DFT results

WMoN2 (P-6m2) by GGA-PBEsol -> C13 256.2 GPa, C33 731.5 GPa, C44 119.0 GPa, Poisson's ratio from the Hill-averaged bulk and shear moduli 0.304, polycrystalline longitudinal sound velocity 6.955 km s⁻¹, aggregate shear-wave velocity VS 3.694 km s⁻¹
Sr2NiO3F (P4/nmm) by GGA-PBEsol -> C13 72.15 GPa, C33 178.2 GPa, C44 43.08 GPa, largest local spin magnetic moment μ_spin 0.639 Bohr magnetons, Poisson's ratio from the Hill-averaged bulk and shear moduli 0.295, polycrystalline longitudinal sound velocity 5.830 km s⁻¹
CaSnTeO6 (P312) by GGA-PBEsol -> C13 54.82 GPa, C33 106.5 GPa, C44 43.49 GPa, Poisson's ratio from the Hill-averaged bulk and shear moduli 0.286, polycrystalline longitudinal sound velocity 5.705 km s⁻¹, aggregate shear-wave velocity VS 3.123 km s⁻¹
Sr2Co3Sb4 (No. 115) by GGA-PBEsol -> C13 48.89 GPa, C33 101.5 GPa, C44 35.79 GPa, largest local spin magnetic moment μ_spin 0.801 Bohr magnetons, Poisson's ratio from the Hill-averaged bulk and shear moduli 0.282, polycrystalline longitudinal sound velocity 4.196 km s⁻¹
ZnS (zinc monosulfide) (No. 136) by GGA-PBEsol -> C13 55.82 GPa, C33 138.4 GPa, C44 26.34 GPa, Hill-averaged shear modulus GH 22.82 GPa, E_VRH 61.96 GPa; vs experiment: ZnS (cubic, F-43m): shear modulus = 33 GPa (polycrystal, 293 K, isotropic average from single-crystal data); ZnS (phase not stated): Young's modulus = 74.5 GPa (FLIR grade)
AgCdSbS4 (No. 82) by r²SCAN -> C13 25.05 GPa, C33 37.41 GPa, C44 16.14 GPa, Poisson's ratio from the Hill-averaged bulk and shear moduli 0.329, polycrystalline longitudinal sound velocity 3.058 km s⁻¹, aggregate shear-wave velocity VS 1.544 km s⁻¹
YPdP (P-6m2) by GGA-PBEsol -> C13 73.03 GPa, C33 150.8 GPa, C44 53.87 GPa, Poisson's ratio from the Hill-averaged bulk and shear moduli 0.321, polycrystalline longitudinal sound velocity 5.343 km s⁻¹, aggregate shear-wave velocity VS 2.743 km s⁻¹
TaS2 (tantalum disulphide) (No. 160), external pressure of 6 GPa by HSE06+D3(BJ) -> C13 29.71 GPa, C33 155.2 GPa, C44 37.79 GPa, Poisson's ratio from the Hill-averaged bulk and shear moduli 0.249
CaCrBr6 (No. 148) by GGA-PBEsol -> C13 19.38 GPa, C33 43.47 GPa, C44 15.10 GPa, Poisson's ratio from the Hill-averaged bulk and shear moduli 0.307, polycrystalline longitudinal sound velocity 3.087 km s⁻¹, aggregate shear-wave velocity VS 1.629 km s⁻¹
WFeIr2 (No. 123) by GGA-PBEsol -> C13 250.8 GPa, C33 585.0 GPa, C44 263.8 GPa, Poisson's ratio from the Hill-averaged bulk and shear moduli 0.244, polycrystalline longitudinal sound velocity 5.832 km s⁻¹, aggregate shear-wave velocity VS 3.395 km s⁻¹
K2InH5 (No. 123) by r²SCAN -> C13 9.19 GPa, C33 60.81 GPa, C44 9.93 GPa, Poisson's ratio from the Hill-averaged bulk and shear moduli 0.247, polycrystalline longitudinal sound velocity 3.725 km s⁻¹, aggregate shear-wave velocity VS 2.159 km s⁻¹
Al2Te3 (I41md) by GGA-PBEsol -> C13 6.26 GPa, C33 27.74 GPa, C44 13.25 GPa, Poisson's ratio from the Hill-averaged bulk and shear moduli 0.265, polycrystalline longitudinal sound velocity 2.777 km s⁻¹, aggregate shear-wave velocity VS 1.571 km s⁻¹
PbHgS2 (No. 123) by GGA-PBEsol -> C13 39.12 GPa, C33 127.4 GPa, C44 17.40 GPa, Poisson's ratio from the Hill-averaged bulk and shear moduli 0.331, polycrystalline longitudinal sound velocity 3.433 km s⁻¹, aggregate shear-wave velocity VS 1.724 km s⁻¹
BaLa2Fe (No. 166) by GGA-PBEsol -> C13 12.70 GPa, C33 33.73 GPa, C44 5.86 GPa, Poisson's ratio from the Hill-averaged bulk and shear moduli 0.325, polycrystalline longitudinal sound velocity 2.331 km s⁻¹, aggregate shear-wave velocity VS 1.188 km s⁻¹
Cs2SrCdSb2 (No. 115) by GGA-PBEsol -> C13 11.71 GPa, C33 27.60 GPa, C44 6.17 GPa, Poisson's ratio from the Hill-averaged bulk and shear moduli 0.285, polycrystalline longitudinal sound velocity 2.527 km s⁻¹, aggregate shear-wave velocity VS 1.386 km s⁻¹
CaLiP (No. 194) by GGA-PBEsol -> C13 26.29 GPa, C33 78.27 GPa, C44 46.38 GPa, Poisson's ratio from the Hill-averaged bulk and shear moduli 0.174, polycrystalline longitudinal sound velocity 6.979 km s⁻¹, aggregate shear-wave velocity VS 4.385 km s⁻¹